DFT results

Compound & System & Method & Remark & VFE of Si [eV] & Formation energy of the Si self-interstitial atom (SIA) [eV] \\
\hline
Si self-diffusion along the Σ7 (321)[-111] symmetric tilt grain boundary in diamond-cubic Si & charge 0 & HSE06 & not checked against measurements & 0.95 & 1.76 \\